Calculated properties

Calculations on the (10-11) surface of Y3ZrO6 (space group R-3) with r²SCAN+rVV10 (remark: may be polar) yield a surface energy of 1.34 J/m2.

Calculations on Sc₅O₄ (scandium oxide) (space group P3̄m1) with r²SCAN with the coupling to phonons yield a Sommerfeld coefficient γ in r2SCAN of 20.76 mJ/(mol K²).

Calculations on defect chalcopyrite HgIn₂Se₄ with r²SCAN+rVV10 yield a net magnetic moment of 0.00 μB/atom.

Calculations on Heusler-type Mn₃Si with GGA-PBEsol yield a mean spin polarisation of a current that phonons alone scatter of -28 %, a largest spin polarisation along any direction of a current that phonons alone scatter of 28 %, a size of the mean spin polarisation of a current that phonons alone scatter of 28 % and a phonon-limited resistivity at 300 K along the best direction of 40.12 μΩ cm.

With isotropic Eliashberg theory in r²SCAN, we obtain for Ti₄Ta₂C₅ (titanium tantalum carbide) (space group C2/m) a superconducting temperature by isotropic Eliashberg theory in r2SCAN of 0.0 K.

Calculations on BeSiSb₂ (space group I4̄2d) (carriers: holes) with a model fitted to full electron-phonon transport (PBEsol, on bands fitted to HSE06's, with spin-orbit coupling) yield a best power factor with holes, as a mean over directions, by a model fitted to full matrix elements of 49 μW/(cm K²).

With GGA-PBEsol, we obtain for intermetallic YNi₂CuBe₂ (space group Cmmm) a bulk modulus of 138 GPa.

With Boltzmann transport with scattering in proportion to the density of states (r²SCAN's bands fitted to HSE06's, with spin-orbit coupling), we obtain for Bi₂SbS₃ (space group P3̄m1) (temperature: 300, bands: hse06) a Seebeck coefficient without doping at 300 K, with scattering in proportion to the density of states of -124 μV/K.

With Boltzmann equation in r²SCAN+rVV10, with Mo's mass set to 183.8, we obtain for In₂MoN₄ (indium molybdenum nitride) (space group Fd3̄m) (temperature: 300, grain: 20, mass of: Mo, mass: 183.8) a mean lattice thermal conductivity in grains of 20 nm at 300 K by the Boltzmann equation in r2SCAN, with one element's mass changed of 4.49 W/(m K).

With r²SCAN, we obtain for Zr6CoSn2 (space group P-62m) a Fermi velocity of 3.58 10⁵ m/s.

Calculations on LiCuO₂ (lithium copper oxide) (space group C2/m) (temperature: 300) with r²SCAN+U yield a lattice thermal conductivity in its best direction at 300 K by the Boltzmann equation in r2SCAN+U of 33.05 W/(m K), a mean lattice thermal conductivity with one isotope of each element at 300 K by the Boltzmann equation in r2SCAN+U of 15.61 W/(m K), a share of the heat-carrying phonons' scattering that is by four-phonon collisions at 300 K by the Boltzmann equation in r2SCAN+U of 15.4 %, a free path beyond which half of the heat is carried at 300 K by the Boltzmann equation in r2SCAN+U of 15.9 nm, a lattice thermal conductivity along a at 300 K by the Boltzmann equation in r2SCAN+U of 6.09 W/(m K) and a lattice thermal conductivity along b at 300 K by the Boltzmann equation in r2SCAN+U of 33.05 W/(m K).

Calculations on C-type Lu₂O₃ with r²SCAN yield a lattice thermal conductivity in its best direction at 300 K by the Boltzmann equation in r2SCAN of 13.77 W/(m K).

With r²SCAN+rVV10, we obtain for the (302̄) face of NbO₂ (niobium oxide) (space group P2₁/c) a surface energy of 1.24 J/m2.

Calculations on Ca₂Bi₂O₅ (calcium bismuth oxide) (space group P1̄) with r²SCAN yield a density of 6.43 g/cm³, an energy above competing phases of 7 meV/atom and a cohesive energy of 4.71 eV/atom. Experiment gives it a density of 6.468 g/cm³ (from XRD lattice parameters).

Calculations on KTlTa₂O₆ (potassium thallium tantalum oxide) (space group Fm3̄m) with r²SCAN yield a bulk modulus of 209 GPa.

With r²SCAN+rVV10, we obtain for Li6Cd5SnSb4 (space group P1) a shear modulus of 26 GPa and a Young's modulus of 65 GPa.

Calculations on TiV₂C₃ (titanium vanadium carbide) (space group Immm) with r²SCAN yield a shear modulus of 218 GPa and a Young's modulus of 527 GPa.

Calculations on Ti₃Mn₄Co₅Ge₄ (titanium manganese cobalt germanide) (space group R3m) with r²SCAN yield a volume of 12.1 Å³/atom.

With r²SCAN, we obtain for Li₂WN₂ (lithium tungsten nitride) (space group P6₃/mmc) a density of 8.61 g/cm³, an energy above competing phases of 39 meV/atom and a cohesive energy of 4.94 eV/atom.

Calculations on B₂AsP (space group I4̄2d) (temperature: 300) with r²SCAN yield a lattice thermal conductivity along c at 300 K by the Boltzmann equation in r2SCAN of 261.54 W/(m K) and a rise in the lattice thermal conductivity in r2SCAN at 300 K with one isotope of each element of 4.3 %.

Calculations on Ba2MgB3C3O9N3 (space group R3) with HSE yield a formation energy of -2.00 eV/atom.

Calculations on Hf2Ti2V2O13 (space group Cmm2) with HSE yield a calculated band gap of 2.81 eV.

Calculations on ullmannite-type BiIrS (temperature: 600, bands: hse06, carriers: holes, doping: 19) with perturbation theory (r²SCAN) yield an electronic permittivity, as AMSET was given it of 19.2.

Calculations on V₂Ru₄CuGe (vanadium ruthenium copper germanide) (space group P4/mmm) with r²SCAN yield a net magnetic moment of 0.00 μB/atom.